Simulation summary

O vacancy with 2 F added, near the interface between amorphous HfO2 and the amorphous SiO2 beneath it (model 2), z = 1.0 Å into amorphous HfO2, with z = 0 at interface 1 | r2SCAN meta-GGA (remark: one site in one model; a lower structure may be missing; not checked against measurements) | binding energy (positive if bound) relative to 2 free F atoms (Fermi level at the VBM of amorphous HfO2) 6.86 eV | binding energy (positive if bound) relative to 2 free F atoms (Fermi level at mid-gap of amorphous HfO2) 11.30 eV
an O vacancy with added 2 F near the interface of amorphous ZrO2 on amorphous SiO2, 1.2 Å into the amorphous ZrO2 from interface 1 | r2SCAN meta-GGA (remark: one site in one model; the defect moves or rebonds away from this site; a lower structure may be missing; not checked against measurements) | binding energy (positive if bound) relative to 2 free F atoms (Fermi level at the VBM of amorphous ZrO2) 5.00 eV | binding energy (positive if bound) relative to 2 free F atoms (Fermi level at mid-gap of amorphous ZrO2) 8.99 eV